Calculated properties

| crystal | symmetry | system | functional | ΔE<sub>f</sub> [eV] |
|---|---|---|---|---|
| YWN3 | Cmcm | neutral W interstitial, 30-atom cell, from the pure elements | DFT (PBEsol) | 4.18 |